Simulation summary

rev-vdW-DF2//PBE0-D3(BJ) predicts that the gas-phase reaction BHCl2 → BHCl + Cl (remark: not checked against measurements) has a reaction enthalpy at 298 K of 504.2 kJ mol⁻¹.
ωB97M(2)//PBE0-D3(BJ) predicts that the gas-phase reaction Sn(iPr)(NMe2)3 → SnH(iPr)(NMe2)2 + MeN=CH2 (remark: not checked against measurements) has a reaction enthalpy at 298 K of 104.1 kJ mol⁻¹.